Within RPBE on r²SCAN geometries, Ag on Ru's site in amorphous Ru50Zr50 (mean over sites) (remark: not checked against measurements; a learned potential made the glass; sites were chosen for an easy hop of the host's atom) is found to have a solute–vacancy binding energy for an adjacent Ru vacancy (positive = attraction) of 0.03 eV and a barrier to jump into a neighbouring Ru vacancy of 0.64 eV.
Within DFT-r2SCAN, a Ga atom (bonded to 6 O; to 5 O without the defect; 3.41 Å from the defect) at an O vacancy (charge +2; the missing O was bonded to 2 In and 1 Ga; nearest metals Ga at 2.0 Å, In at 2.2 Å, In at 2.6 Å, In at 3.0 Å and Ga at 3.4 Å) in non-crystalline In-Ga oxide of metal composition In:Ga = 2:1 (remark: such values missed their lab check; a learned potential made the glass) is found to have a ⁷¹Ga NMR quadrupolar coupling parameter C_Q of -13.7 MHz and an electric-field-gradient (EFG) asymmetry η of 0.71.
Within r²SCAN+rVV10, N adsorbed on clean Al(100), coverage 0.8 nm⁻² (1.27 nm² cell) (remark: a rebuilt layer, which a real surface needn't reach; this method missed its lab check on level shifts) is found to have a φ of 4.40 eV and a shift in work function (ΔΦ) caused by the surface modification of -0.02 eV.
gaseous Ti(CF3)Cl3 (name: trichloro(trifluoromethyl)titanium) was studied in binary-encounter-Bethe (BEB) theory on G0W0 levels//ωB97X-D3(BJ) (remark: not checked against measurements), where its electron-impact ionization rate constant (Maxwellian EEDF, Te = 2 eV) equals 1.8e-16 m³/s, its electron-impact ionization rate constant (Maxwellian EEDF, Te = 3 eV) equals 2.1e-15 m³/s, its electron-impact ionization rate constant (Maxwellian EEDF, Te = 5 eV) equals 1.7e-14 m³/s and its electron-impact ionization rate constant (Maxwellian EEDF, Te = 10 eV) equals 1e-13 m³/s.
Within r²SCAN on HSE06 geometries, Mn on the Ga site (MnGa) in GaN (charge +1, spin 3/2, about Cs symmetry, nucleus: Ga with 4 N at 1.93 to 1.95 Å, 3.23 Å from the atom with the most spin, mean of 2 alike) (remark: the isotropic part lacks core polarization; in a test radical the isotropic part was over 25% off the all-electron value) is found to have a ⁶⁹Ga isotropic hyperfine coupling of 23.7 MHz and an anisotropic part (A∥ − a_iso)/2 of the ⁶⁹Ga hyperfine interaction of 1.81 MHz.
Within r²SCAN ΔSCF, the O atom (of those within 4 Å) whose 1s level changes most at an O vacancy (charge 0) in amorphous In-Ga-Zn oxide (In:Ga:Zn = 3:2:1) (remark: not checked against measurements; a learned potential made the glass; some sites may ionize in a larger cell; some sites aren't minima in HSE06; some sites include a lasting rearrangement of the glass) is found to have an O 1s core-level shift (CLS) averaged over 32 sites and referenced to the mean O binding energy in the defect-free film of -0.07 eV, an O 1s core-level binding energy shift relative to the O average in the defect-free film (minimum over 32 sites) of -1.23 eV, a maximum ΔEB(O 1s) over 32 sites, referenced to the mean for O in the defect-free film of 0.82 eV, an O 1s binding energy shift scatter (1σ, 32 sites) of 0.42 eV, an O 1s core-level shift (CLS) from the mean O 1s binding energy of the defect-free film, averaged over the 7 sites with 2 In and 1 Ga nearest neighbours of -0.06 eV and a mean O 1s core-level binding-energy shift over the 3 sites bonded to 3 In (relative to the O mean in the defect-free film) of -0.30 eV.
Within HISS, a near-interface germanium interstitial in HfO2/SiO2/strained Si0.75Ge0.25(001) (lattice-matched in plane to Si) (0.9 Å into the Si0.75Ge0.25 from interface 4, the lower (001) face of Si0.75Ge0.25 against SiO2, bonded to 3 O at charge +2, bonded to 2 Si at charge -1) (remark: one site in one model; one charge is only metastable; its depth differs with its charge; the same calculation in HSE06 missed its lab check) is found to have a thermodynamic charge transition level ε(+2/+1) referenced to the Si0.75Ge0.25 valence band maximum of -0.14 eV and a thermodynamic charge transition level ε(+2/0) referenced to the Si0.75Ge0.25 valence band maximum of -0.05 eV.
A surface W atom (bonded to 10 W, and to N and Zr of the adsorbate; 0.1 Å above the adsorbate-free surface's top heavy atom) beside intact adsorbed ZrCp(NMe2)3 on bare W(110) slab (coverage 0.88 per nm²) was studied in r²SCAN on r²SCAN+rVV10 geometries (remark: partly dissociated, with a bond stretched by over 18%), where its W Bader charge (ground state) equals 0.05 e and its atoms-in-molecules (AIM) charge on W with the core vacancy present and its charge counted equals -0.55 e.
A Zn atom (bonded to 4 O; 3.62 Å from the defect) at interstitial H (charge -1; as a hydroxyl; nearest metals Zn at 2.5 Å, Zn at 2.5 Å, Zn at 2.6 Å, Zn at 2.7 Å and In at 2.9 Å) in non-crystalline In-Zn oxide of metal composition In:Zn = 1:5 was studied in LAK on r²SCAN geometries (remark: such values missed their lab check; a learned potential made the glass; it may ionize in a larger cell; metals trap two of the electrons, and in HSE06 such forms are almost never as stable as charge +1; includes a lasting rearrangement of the glass), where its electric quadrupole interaction constant C_Q(⁶⁷Zn) equals 24.7 MHz.
The reaction O-H* + ZrCp(NMe2)3 → O-Zr(C5H5)(NMe2)2* + HNMe2 (first ligand exchange) on Si(100)-2×1 surface with one OH and one H per dimer and all OH groups aligned on one side of the row (1.18 nm² cell) was studied in r²SCAN+rVV10, where its d(Zr–O) of the new bond in the product equals 1.98 Å.
Within DD-PBE0 on r²SCAN geometries, Ir interstitial in a-AlN (charge 0, mean over cells' lowest sites) (remark: not checked against measurements; a learned potential made the glass) is found to have an E_sol vs. isolated Ir atom of -4.35 eV.
Within DFT-HSE06, the complex formed by a substitutional S atom and a substitutional O atom (SC–OC) in cubic diamond (C) (in its lowest form at each charge) is found to have a formation energy relative to the unstrained crystal at -1.5% hydrostatic volume strain, charge +2, Fermi energy at the valence band edge of 445 meV, a formation energy relative to the unstrained crystal at +1.5% hydrostatic volume strain, charge +2, Fermi energy at the valence band edge of -435 meV, a ΔEf at -2% biaxial strain in the (001) plane, lowest-energy defect orientation, q = +2, EF = E_VBM of 1305 meV, a ΔEf at +2% biaxial strain in the (001) plane, lowest-energy defect orientation, q = +2, EF = E_VBM of -540 meV, a formation enthalpy change of the defect in charge state +2 with uniaxial loading along [110] to -1% strain, preferred orientation, Fermi energy at the valence-band edge of 260 meV and a formation enthalpy change of the defect in charge state +2 with uniaxial loading along [110] to +1% strain, preferred orientation, Fermi energy at the valence-band edge of -232 meV.
K on Ta's site in amorphous TaN (mean over sites) was studied in DFT-r2SCAN (remark: not checked against measurements; a learned potential made the glass; some hops don't start from their lowest state; some hops differ from the host atom's; only 1 site gave a value; sites were chosen for an easy hop of the host's atom), where its solute–vacancy binding energy for an adjacent Ta vacancy (positive = attraction) equals 0.85 eV.
Migration of the Sc_B–v_B pair in BN [F-43m, cubic] (path: the lowest for long-range travel, charge -3) was studied in DFT-HSE06 (remark: not checked against measurements), where its migration energy barrier equals 4.55 eV, its pressure derivative of the migration barrier, dE_m/dP equals 0.2 Å^3, its strain derivative of the migration barrier for biaxial strain in the (001) plane (tensile positive), minimum over orientations equals -140 meV/%, its biaxial strain sensitivity of the activation energy for migration, (001) plane, tension positive, signed maximum over orientations equals 240 meV/%, its min. dE_m/dε over orientations (uniaxial stress ∥ [110], tensile ε > 0) equals -211 meV/% and its largest (most positive) strain coefficient of the migration energy among orientations, under uniaxial tension along [110] equals 231 meV/%.
Within CCSD(T)//ωB97X-D3(BJ), the gas-phase dissociative ionization e⁻ + Ta(NEt)Br3 → Ta(NEt)Br2 + Br⁺ + 2 e⁻ (remark: not checked against measurements) is found to have a minimum energy thermochemically required for the reaction at 0 K of 15.88 eV.
Within DFT-r2SCAN, the 90 O atoms in amorphous Ga-Zn oxide (Ga:Zn = 1:1) (defect-free, quenched sample 4) (remark: not checked against measurements; a learned potential made the glass) is found to have an average initial-state chemical shift in O 1s binding energy for the 4 sites that are 4-fold coordinated by zinc, referenced to the mean over all oxygen sites of -0.42 eV.